DFT-HSE06 predicts that an aluminum-on-zirconium substitution next to a hydrogen interstitial in ordered Hf₀.₅Zr₀.₅O₂ (Pc) (polar orthorhombic phase, Hf and Zr in alternate (001) planes, charge +1, spin 1/2, about C1 symmetry, nucleus: O with 1 H at 0.98 Å, 1 Al at 1.93 Å, 1 Hf at 2.37 Å and 1 Zr at 2.61 Å, 2.76 Å from the atom with the most spin) (remark: a lower, rearranged state exists) has a ¹⁷O A_iso of -5.78 MHz, an anisotropic ¹⁷O hyperfine coupling constant b (A∥ = a + 2b) of -3.58 MHz, a ¹⁷O quadrupole coupling constant of -4.99 MHz, an EFG asymmetry (Vxx − Vyy)/Vzz of 0.89, a net spin within the atom's Voronoi cell of 0.017 electrons and a PAW-sphere s spin population of the atom of 0.001 electrons.
r²SCAN on HSE06 geometries predicts that Si on Hf's site next to interstitial O in HfO2 (Pca21) (charge +1, spin 1/2, about C1 symmetry, nucleus: O with 4 Hf at 2.10 to 2.27 Å, 3.47 Å from the atom with the most spin) (remark: the electron may be partly the host's own; in a test radical the isotropic part was over 25% off the all-electron value) has a ¹⁷O A_iso of -10.7 MHz and an anisotropic ¹⁷O hyperfine coupling constant b (A∥ = a + 2b) of -6.63 MHz.
PBEsol on HSE06 geometries gives a sulfur-on-oxygen substitution next to a gallium vacancy in β-Ga₂O₃ (C2/m) (charge 0, spin 1/2, on the Ga site with 4 O at a mean 1.84 Å and the O site with 3 Ga at a mean 1.87 Å, about C1 symmetry, nucleus: O with 1 S at 1.60 Å and 1 Ga at 2.02 Å, 1.6 Å from the atom with the most spin) (remark: a lower, rearranged state exists) a ¹⁷O A_iso of -16.0 MHz, an anisotropic ¹⁷O hyperfine coupling constant b (A∥ = a + 2b) of -20.5 MHz, a ¹⁷O quadrupole coupling constant of -9.42 MHz and a net spin within the atom's Voronoi cell of 0.121 electrons.
DFT-HSE06 gives C on O's site next to C on O's site in monoclinic ZrO2 (P21/c) (charge +1, spin 1/2, on the O site with 3 Zr at a mean 2.09 Å and the O site with 3 Zr at a mean 2.09 Å, about C1 symmetry, nucleus: O with 4 Zr at 2.16 to 2.28 Å, 2.97 Å from the atom with the most spin) a ¹⁷O A_iso of -4.35 MHz, an anisotropic ¹⁷O hyperfine coupling constant b (A∥ = a + 2b) of -3.10 MHz, a ¹⁷O quadrupole coupling constant of 0.52 MHz, an EFG asymmetry (Vxx − Vyy)/Vzz of 0.29, a net spin within the atom's Voronoi cell of 0.023 electrons and a PAW-sphere s spin population of the atom of 0.001 electrons.
DFT-HSE06 gives a silver-on-titanium substitution in rutile (TiO₂) (charge 0, spin 1/2, about D2h symmetry, nucleus: O with 3 Ti at 1.95 to 1.97 Å, 4.54 Å from the atom with the most spin, mean of 2 alike) (remark: this charge is never the stable one) a ¹⁷O A_iso of -5.03 MHz, an anisotropic ¹⁷O hyperfine coupling constant b (A∥ = a + 2b) of -1.60 MHz, a ¹⁷O quadrupole coupling constant of 1.63 MHz, an EFG asymmetry (Vxx − Vyy)/Vzz of 0.68, a net spin within the atom's Voronoi cell of 0.010 electrons and a PAW-sphere s spin population of the atom of 0.001 electrons.
r²SCAN on HSE06 geometries predicts that a titanium-on-hafnium substitution next to an oxygen vacancy in hafnon (HfSiO₄) (charge -2, spin 1, about Cs symmetry, nucleus: O with 1 Si at 1.58 Å and 1 Hf at 1.99 Å, 2.89 Å from the atom with the most spin) (remark: in a test radical the isotropic part was over 25% off the all-electron value) has a ¹⁷O A_iso of -4.54 MHz and an anisotropic ¹⁷O hyperfine coupling constant b (A∥ = a + 2b) of -0.93 MHz.
DFT-HSE06 gives a rhodium-on-aluminum substitution in alpha-Al₂O₃ (charge +1, spin 1/2, about C1 symmetry, nucleus: O with 3 Al at 1.86 to 2.01 Å and 1 Rh at 1.94 Å, 1.94 Å from the atom with the most spin) a ¹⁷O A_iso of -7.45 MHz, an anisotropic ¹⁷O hyperfine coupling constant b (A∥ = a + 2b) of -12.2 MHz, a ¹⁷O quadrupole coupling constant of -4.90 MHz, an EFG asymmetry (Vxx − Vyy)/Vzz of 0.48, a net spin within the atom's Voronoi cell of 0.062 electrons and a PAW-sphere s spin population of the atom of 0.001 electrons.
r²SCAN on HSE06 geometries gives a nitrogen-on-oxygen substitution next to an yttrium vacancy in bixbyite Y₂O₃ (charge -3, spin 1/2, on the Y site with 6 O at a mean 2.28 Å, about C1 symmetry, nucleus: O with 4 Y at 2.27 to 2.29 Å, 3.15 Å from the atom with the most spin) (remark: in a test radical the isotropic part was over 25% off the all-electron value) a ¹⁷O A_iso of -2.45 MHz and an anisotropic ¹⁷O hyperfine coupling constant b (A∥ = a + 2b) of -1.53 MHz.
DD-PBE0 on HSE06 geometries predicts that Mo on Zn's site in wurtzite ZnO (P63mc) (charge +2, spin 1, about C3v symmetry, nucleus: O with 3 Zn at 2.03 Å and 1 Mo at 2.08 Å, 2.08 Å from the atom with the most spin) has a ¹⁷O A_iso of -0.08 MHz, an anisotropic ¹⁷O hyperfine coupling constant b (A∥ = a + 2b) of 3.16 MHz, a ¹⁷O quadrupole coupling constant of -1.13 MHz and a net spin within the atom's Voronoi cell of 0.084 electrons.
PBEsol on HSE06 geometries predicts that Ru on Ti's site in tetragonal SrTiO3 (I4/mcm) (charge +1, spin 3/2, about C1 symmetry, nucleus: O with 1 Ru at 1.94 Å, 1 Ti at 2.01 Å and 2 Sr at 2.67 to 2.74 Å, 1.94 Å from the atom with the most spin) (remark: some of the distortion may be the host's own) has a ¹⁷O A_iso of -0.56 MHz, an anisotropic ¹⁷O hyperfine coupling constant b (A∥ = a + 2b) of 3.55 MHz, a ¹⁷O quadrupole coupling constant of -3.47 MHz and a net spin within the atom's Voronoi cell of 0.141 electrons.
DFT-HSE06 predicts that a magnesium-on-silicon substitution next to an oxygen-on-carbon substitution in 4H-SiC (4H polytype, charge +1, spin 1/2, on the hexagonal site of C and the quasi-cubic site of Si, about C1 symmetry, nucleus: O with 3 Si at 1.91 to 1.92 Å and 1 Mg at 2.09 Å, part of the defect, 3.49 Å from the atom with the most spin) has a ¹⁷O A_iso of 1.69 MHz, an anisotropic ¹⁷O hyperfine coupling constant b (A∥ = a + 2b) of -0.47 MHz, a ¹⁷O quadrupole coupling constant of 4.71 MHz, an EFG asymmetry (Vxx − Vyy)/Vzz of 0.05, a net spin within the atom's Voronoi cell of 0.001 electrons and a spin-up minus spin-down p occupation in the atom's PAW sphere of 0.001 electrons.
DFT-HSE06 gives Na on Mg's site next to Ti on Mg's site in MgO (Fm-3m) (charge 0, spin 1/2, about Cs symmetry, nucleus: O with 1 Ti at 2.07 Å and 5 Mg at 2.12 to 2.18 Å, 2.07 Å from the atom with the most spin) a ¹⁷O A_iso of 1.65 MHz, an anisotropic ¹⁷O hyperfine coupling constant b (A∥ = a + 2b) of 0.37 MHz, a ¹⁷O quadrupole coupling constant of -0.43 MHz, an EFG asymmetry (Vxx − Vyy)/Vzz of 0.65, a net spin within the atom's Voronoi cell of -0.001 electrons and a spin-up minus spin-down p occupation in the atom's PAW sphere of -0.006 electrons.